DFT results

When the etch step (*Si)2SiBr2 + Br(g) → (*Si)SiBr3 + *Si• (Br• breaking the Si-Si back bond; once the site has reacted with 1 Br2) on (2×1)-reconstructed Si(100) carrying one Br on every dimer atom (A = 1.18 nm² per surface cell) is calculated with r2SCAN+rVV10 (remark: includes the strain of a crowded layer; its electronic state is in doubt; one ligand starts as a bridge to another atom; other bonds change too; without the halogen atom's spin-orbit coupling), the zero-point energy change upon adsorption prior to reaction is 0.01 eV.

When the ligand transfer F* + SOCl2 → Cl* + SOFCl, which hands Cl to a top Hf atom (originally bonded to 5 F and 3 O) on fluorinated m-HfO2(-111) with 18.3 F/nm² (A = 1.31 nm² per surface cell) is calculated with r2SCAN+rVV10 (remark: the starting site has a lower form; the surface is metastable, as it has a lower form), the zero-point energy change upon adsorption prior to reaction is 0.04 eV.